First-principles data

Task: estimate the PBEsol result for Bi$_{2}$FeAlO$_{6}$ [R3, No. 146] (+0.75% uniaxial strain along [0001]) (remark: not the ground state).
Answer: net magnetization 0.50 μ_B/atom